Simulation summary

compound  space group  case  method  remark  result
In4GaP5  I-4  uniaxial strain ε = -4.5% along [100]  DFT-HSE06  -  unit-cell parameter c 5.918 Å; density 4.704 g/cm^3; mean nearest-neighbour (NN) spacing 2.451 Å; shortest center-to-vertex distance in the Ga coordination polyhedron 2.367 Å; longest Ga–neighbour distance in the first coordination sphere 2.378 Å; mean transverse strain ε_trans 1.513 %
CsVF3  Pm-3m  -  PBEsol+D3(BJ)-ATM  -  modulus of rigidity (Hill average) 42.50 GPa; modulus of elasticity (Hill average) 108.6 GPa; maximum site-projected spin moment 2.345 μB; Poisson's ratio (Hill) 0.278; longitudinal sound speed in the polycrystalline material 5.040 km/s; speed of sound (shear waves, polycrystal) 2.796 km/s
ZrMoSn2S8  C2/m  -  DFT-HSE06  -  near-Fermi-level density of states (DOS, window half-width ≈ 0.4 eV) 0.223 states/eV per atom
LiFeSeS  I212121  -  DFT-PBEsol  not the ground state; doubtful; without LO-TO splitting  top zone-centre optical mode 489 1/cm
In2AlN3  P-3m1  ε_biax = -2.4% in the (0001) plane, all other strains zero  DFT-PBEsol  -  strain energy 22.14 meV atom⁻¹; average in-plane normal stress (+ tensile, − compressive) -13.57 GPa
Ni2GeO4  Fd-3m  -  DFT-r2SCAN  -  magnetic moment 0.57 μB per atom
La2Pd2GeAs  P-6m2  -  DFT-r2SCAN  -  near-Fermi-level density of states (DOS, window half-width ≈ 0.2 eV) 0.522 states/eV per atom; direction-averaged Drude plasma frequency 3.057 eV; in-plane Drude plasma frequency 3.657 eV; Drude plasma energy ħω_p along the c axis 1.131 eV; ⟨ρλ⟩ (orientational average) 23.80 10⁻¹⁶ Ω m²; ρλ figure of merit for basal-plane transport 18.79 10⁻¹⁶ Ω m²
InGa4AlSb6  P3m1  -  DFT-PBEsol  -  single-crystal elastic constant C44 24.57 GPa; Poisson's ratio (Hill) 0.269; H_V (empirical estimate) 4.093 GPa; longitudinal sound speed in the polycrystalline material 3.994 km/s; speed of sound (shear waves, polycrystal) 2.247 km/s; Debye temperature Θ_D from the average sound velocity 240.4 K
Li2Be2PBi  P4mm  -  DFT-r2SCAN  -  direction-averaged hole mass m_h (harmonic mean) 0.242 mₑ
Au2GaAlO4  Pnnm  -  DFT-PBEsol  -  V/N 11.5 Å³ per atom
Ag5Cu4  I4/mmm  -  DFT-r2SCAN  doubtful: two programs disagree under PBEsol  lattice parameter a 8.537 Å; average Ag-site bond length (12 nearest neighbors) 2.772 Å
Sr4SbTe2Cl  I4/mmm  +1.2% biaxial strain in the (100) plane  rVV10  -  calculated direct gap E_g,dir 1.099 eV
Sb2Al3As5  I-4m2  P = 3 GPa  DFT (LDA)  -  V/N 24.2 Å³ per atom
Hg2MnZnS2Se2  P1  +3% biaxial strain in the (001) plane  PBEsol+DMFT  -  maximum PM-phase persistent d-shell moment 4.808 μB; largest instantaneous d-shell moment m_inst 4.828 μB
SnSi3  Cmcm  -  DFT-r2SCAN  -  V/N 23.4 Å³ per atom
Mg2Sc2Ni  I4/mmm  biaxial ε_∥ = -1%, (001) plane  MACE-MPA-0 (machine-learned potential)  -  lowest optical phonon frequency at Γ (imaginary shown as negative) 96.91 1/cm
Ti4TaV3Mn2  Amm2  uniaxial strain ε = +2% along [100]  r2SCAN+SOC  -  V/N 14.6 Å³ per atom
Al4P3Sb  R3m  -  DFT-PBEsol  -  V/N 22.4 Å³ per atom
PbSnSeS  Pmm2  +2% biaxial strain in the (100) plane  AM05  -  calculated band gap 0.00 eV
MoCuZn  P4mm  -  DFT-HSE06  -  calculated band gap 0.00 eV
Na2InAlSe2S2  C2  -  DFT-HSE06  doubtful: it includes the strain energy of another functional's geometry  excess enthalpy over a mechanical mixture of I-4 Na2InAlSe4 and I-4 Na2InAlS4 3.284 meV atom⁻¹
Ca4SSe3  Cmmm  biaxial ε_∥ = -1.2%, (001) plane  DFT-r2SCAN  -  static ε_r 10.8
Ba2MgSe3  Immm  -  DFT-PBEsol  -  direction-averaged hole mass m_h (harmonic mean) 0.464 mₑ; modulus of rigidity (Hill average) 20.07 GPa; modulus of elasticity (Hill average) 52.16 GPa; median photon energy hν for optical transitions 5.230 eV; Poisson's ratio (Hill) 0.299
In3IrAu2  P4/mmm  -  DFT-r2SCAN  without LO-TO splitting  top zone-centre optical mode 159 1/cm